| compound | case | method | remark | result |
|---|---|---|---|---|
| SiFI2 adsorbed on Si-terminated IrSi(011) (axes b < a < c) | - | RPBE//rev-vdW-DF2 | the same calculation in rev-vdW-DF2 missed its lab check; some starts fell apart, so it may be short-lived | formation energy (gas-phase reference states: HF, SiH4, HI, H2) -3.20 eV |
| N(CH3)2 on Mo(111) | - | rev-vdW-DF2 | this method missed its lab check | formation energy w.r.t. CH4(g) + NH3(g) + H2(g) 0.52 eV |
| atomic H adsorbed on Ru(0001) precovered with 5.9 O per nm² | 1.02 nm² cell | RPBE//rev-vdW-DF2 | the same calculation in rev-vdW-DF2 missed its lab check on clean surfaces | energy of formation from H2(g) -0.17 eV; change in E_ads with respect to the pristine surface (positive = less strongly bound) 0.30 eV |
| SiCl3 adsorbed on Si-terminated C54-TiSi2(111) | - | r2SCAN+rVV10//rev-vdW-DF2 | the same calculation in rev-vdW-DF2 missed its lab check | formation energy w.r.t. HCl(g) + SiH4(g) + H2(g) -3.26 eV |
| one N atom replacing one O atom in amorphous In-Ga-Zn oxide (In:Ga:Zn atomic ratio 10:1:1) | O site initially coordinated by four In (2.09, 2.15, 2.26, 2.42 Å), Fermi level at the CBM, chemical potentials from ½N2 and ½O2 | DD-PBE0 | a learned potential made the glass; not checked against measurements, and a related check on crystals missed; a single hole may be bound too weakly; one site in one model | E_form, charge state 0 4.66 eV |
| H adatom on acetylacetonate-covered Rh(111) (2.5 ligands nm⁻²) | 1.57 nm² cell, acac: acetylacetonate | RPBE//rev-vdW-DF2 | the same calculation in rev-vdW-DF2 missed its lab check on clean surfaces | energy of formation from H2(g) -0.32 eV |
| self-trapped holes (a peroxide at charge +2) in amorphous In-Ga-Zn oxide (In:Ga:Zn = 1:2:1) | on atoms within a few Å of an O site at the top of the valence band, originally bonded to Zn at 1.89 Å, Zn at 1.92 Å, Zn at 1.94 Å, Fermi level at the conduction band minimum, against the perfect film | DFT-r2SCAN | a learned potential made the glass; not checked against measurements, and a related check on crystals missed; one site in one model; includes a lasting rearrangement of the glass; the holes would rather be in the valence band | E_form, charge state +2 3.62 eV |
| one F atom replacing one O atom in amorphous In-Ga-Zn oxide (In:Ga:Zn atomic ratio 1:1:4) | O site originally coordinated by Ga (1.84 Å), Zn (1.92 Å) and In (2.17 Å), EF at the CBM, referenced to ½F2 and ½O2 | HISS | a learned potential made the glass; not checked against measurements; one site in one model | E_form, charge state +1 -0.77 eV; E_form, charge state -1 0.04 eV |